{"formula": "Sc6SiS5", "sg": "C2/m, monoclinic", "xc": "r2SCAN", "Re εr at 633 nm wavelength": 2.4, "optical dielectric constant (imaginary part, 633 nm)": 3.6}
{"formula": "SrCuGaF6", "sg": "C2", "xc": "r²SCAN + SOC", "valence-band spin splitting [meV]": 0.00, "spin-orbit-induced spin splitting in the conduction band [meV]": 0.00}
{"formula": "GaPSe4", "sg": "C2/c, monoclinic", "xc": "r²SCAN+rVV10", "hull distance [meV atom⁻¹]": 36, "cohesive energy (E_coh) [eV/atom]": 3.21, "ρ_calc [g cm⁻³]": 4.14}
{"formula": "Na3Ce2USe6", "sg": "C2/m", "xc": "HSE06", "calculated energy band gap [eV]": 1.09}